Computed values

Q: What does r²SCAN give for NaGaH4 [I41/a]?
A: The shear modulus is 9 GPa and the Young's modulus is 24 GPa.

Q: What does r²SCAN give for Mn2Si3O8 [P222_1]?
A: The shear modulus is 30 GPa and the Young's modulus is 75 GPa.

Q: What does r²SCAN give for Al2ZrO5 [Cmcm]?
A: The shear modulus is 78 GPa and the Young's modulus is 203 GPa.

Q: What does r²SCAN give for Na2Cu3O4 [Pnma]?
A: The shear modulus is 25 GPa and the Young's modulus is 63 GPa.

Experiment gives Ni2Si (Pnma) a Young's modulus of 160.88 GPa.
Q: What does r²SCAN give for Ni2Si [Pnma]?
A: The shear modulus is 72 GPa and the Young's modulus is 195 GPa.

Task: estimate the r2SCAN+rVV10 result for VSI [Pnma].
Answer: shear modulus 22 GPa and Young's modulus 53 GPa

Q: What does r²SCAN give for Cr4ZnGaC2 [P63/mmc]?
A: The shear modulus is 75 GPa and the Young's modulus is 190 GPa.

Task: estimate the r²SCAN result for Li4Hf2TiS6 [P2_1/m].
Answer: shear modulus 42 GPa and Young's modulus 103 GPa